Calculated properties

| Formula | Case | Theory | Remark | Result |
|---|---|---|---|---|
| one Se atom on free-standing monolayer 1H-WS2 with two S vacancies, one in each face and as close as they can be | transition-state structure for through-plane transport | r2SCAN+rVV10 | bonds of the sheet break open | distance from the midplane of the sheet 0.00 angstrom; QTAIM charge of Se -0.65 e; magnetic moment of Se inside the projector-augmented-wave sphere 0.06 Bohr magnetons; smallest separation between the guest selenium and any tungsten atom of the host sheet 2.30 angstrom; maximum displacement magnitude u_max among sheet atoms 0.67 angstrom; energy penalty for distortion of the host sheet 5.47 eV |
| one Ru atom on free-standing graphene with a 21.8° tilt boundary of pentagons and heptagons | at its deepest site | r2SCAN+rVV10 | - | distance from the sheet's mid-plane 1.73 angstrom; QTAIM charge of Ru 0.50 e; Ru magnetic moment (Hirshfeld) 1.73 Bohr magnetons; net spin magnetization 2 Bohr magnetons; minimum Ru–C distance 2.14 angstrom |
| Hf single atom on defective free-standing 1H-MoSe2 monolayer with a seven-atom vacancy (1 Mo + its 6 Se neighbours) | activated state for permeation through the membrane | r2SCAN+rVV10 | - | distance from the sheet's mid-plane 0.72 angstrom; QTAIM charge of Hf 1.71 e; Hf magnetic moment (Hirshfeld) 0.01 Bohr magnetons; net spin magnetization 2 Bohr magnetons; minimum Hf–Se distance 2.63 angstrom; minimum Hf–Mo distance 3.19 angstrom |
| one Sr atom on free-standing monolayer 1H-MoSe2 with one Mo vacancy | at its deepest site | r2SCAN+rVV10 | - | distance from the sheet's mid-plane 0.01 angstrom; QTAIM charge of Sr 1.32 e; Sr magnetic moment (Hirshfeld) 0.07 Bohr magnetons; net spin magnetization 2 Bohr magnetons; minimum Sr–Se distance 2.85 angstrom; minimum Sr–Mo distance 3.47 angstrom |